Simulation summary

At the DFT (r2SCAN) level, Mg₃Ga₂ (P4/mbm, no. 127) shows a plasma energy of 6.92 eV, an rms electron group velocity at EF of 9.92 ×10⁵ m/s, a ρ0 × λ of 10.9 ×10⁻¹⁶ Ω m², a minimum unscreened plasma frequency of 5.51 eV, a maximum plasma frequency of 9.10 eV and a product of resistivity and electron mean free path along the most favourable axis of 6.96 ×10⁻¹⁶ Ω m².